{"formula": "ordered ScAl0.5In0.5O3", "sg": "No. 14", "xc": "r²SCAN", "remark": "doubtful: the cell and its end members may not have kept one structure", "mixing enthalpy with respect to Pnma ScAlO3 and Pnma ScInO3 [meV per atom]": 21.64}
{"formula": "B4CO4", "sg": "No. 82", "xc": "HISS", "remark": "without LO-TO splitting", "maximum zone-center phonon frequency (no LO-TO splitting) [cm⁻¹]": 1227}
{"formula": "Cs2H2SSe", "sg": "No. 6", "xc": "r²SCAN", "theoretical energy gap [eV]": 3.38}
{"formula": "Bi2Ba6SbBr3", "sg": "No. 12", "xc": "SevenNet-0 (machine-learned potential)", "V/N [Å³/atom]": 42.4}
{"formula": "silicon disulfide", "sg": "No. 33", "case": "+1.5% equibiaxial strain in (001), other strain components zero", "xc": "HSE", "theoretical energy gap [eV]": 4.17}
{"formula": "Cu4MnSe4", "sg": "I-42m", "case": "at 8 GPa", "xc": "r²SCAN", "relative volume change [%]": -8.968}
{"formula": "ordered Sn0.5Ge0.5", "sg": "No. 187", "case": "uniaxial [0001] strain of -2%", "xc": "GGA-PBEsol", "V/N [Å³/atom]": 28.1}
{"formula": "IrAuS2", "sg": "No. 166", "xc": "PET-OMat-S (machine-learned potential)", "remark": "without LO-TO splitting", "maximum zone-center phonon frequency (no LO-TO splitting) [cm⁻¹]": 434}
{"formula": "GeBi2Se4", "sg": "No. 160", "xc": "HISS+SOC", "remark": "doubtful: the gap is so narrow that the bands may be crossed or inverted", "theoretical lowest direct bandgap [eV]": 0.295}
{"formula": "NiIr2W", "sg": "No. 123", "xc": "PET-OMat-S (machine-learned potential)", "heat of formation [eV/atom]": -0.14}
{"formula": "rocksalt calcium oxide", "case": "-3% isotropic strain within the (111) plane", "xc": "MS0", "strain energy [meV per atom]": 21.68, "average in-plane normal stress (+ tensile, − compressive) [GPa]": -8.288}
{"formula": "Ga2SeSTe", "sg": "No. 9", "xc": "HSE", "theoretical energy gap [eV]": 2.77}